With optPBE-vdW, we obtain for a neutral vacancy on the tin sublattice (V_Sn) in CsKZnSn (Ama2) (32-atom cell, from the pure elements) (remark: doubtful: it includes the strain energy of another functional's geometry) a formation energy of 1.85 eV.